First-principles data

r2SCAN predicts that Te substituting for Cu in CuBC4N4 (space group P-43m) (1 in 4) has a net spin magnetization integrated over the cell of 1 μ_B and a largest atomic spin magnetic moment of 0.280 μ_B.

r2SCAN gives Ag substituting for Ge (site 2 of 2) in HfGe3O8 (space group P2/m) (1 in 12) a net spin magnetization integrated over the cell of 1 μ_B and a largest atomic spin magnetic moment of 0.359 μ_B.

TASK predicts that Ge at the Ga position in SrGa₂B₂O₇ (space group No. 155) (Ge doping level: 25%) (remark: doubtful) has a net spin magnetization integrated over the cell of 1 μ_B.

PBEsol gives Cl at the O position in ScOF (space group No. 92) (Cl doping level: 12.5%) a net spin magnetization integrated over the cell of 1 μ_B and a largest atomic spin magnetic moment of 0.212 μ_B.

r2SCAN predicts that Sb at the S position in Hg₂ZnSTe₂ (space group No. 119) (1 out of 5) (remark: doubtful) has a net spin magnetization integrated over the cell of 0.250 μ_B and a largest atomic spin magnetic moment of 0.047 μ_B.

PBEsol+SOC predicts that Cu at the Mg position in ordered Mg₀.₅Hg₀.₅O (space group No. 166) (1 out of 13) has a net spin magnetization integrated over the cell of 0.997 μ_B, a largest atomic spin magnetic moment of 0.603 μ_B and a maximum absolute local orbital moment of 0.071 μ_B.

r2SCAN+rVV10 predicts that Hf at the Bi position in MnBiSe₂I (space group No. 12) (1 out of 6) (remark: not the ground state) has a net spin magnetization integrated over the cell of 29 μ_B and a largest atomic spin magnetic moment of 4.600 μ_B.

SOGGA predicts that P at the O position in Fe₂O₃ (space group No. 167) (1 out of 24) (remark: doubtful: the cells may be in different spin or electronic states, so their differences needn't come from the stated change) has a net spin magnetization integrated over the cell of 49.4 μ_B.

r2SCAN predicts that a neutral La-on-Fe antisite in La₂FeAlO₆ (space group No. 148) (calculated in a cell of 40 atoms) (remark: not the ground state) has a net spin magnetization integrated over the cell of 15 μ_B and a largest atomic spin magnetic moment of 4.023 μ_B.

N12 gives P substituting for Se (4-fold site) in Fe3Se4 (space group R-3) (1 in 16) a net spin magnetization integrated over the cell of 15.23 μ_B and a largest atomic spin magnetic moment of 1.395 μ_B.

r2SCAN gives a neutral Mn vacancy in ZrMnZn4 (space group F-43m) (24-atom cell) (remark: doubtful) a net spin magnetization integrated over the cell of 4.541 μ_B.

PBEsol gives Ce at the Y position (site 1 of 2) in cubic Y₂O₃ (space group No. 206) (1 out of 16) a net spin magnetization integrated over the cell of 1 μ_B and a largest atomic spin magnetic moment of 0.824 μ_B.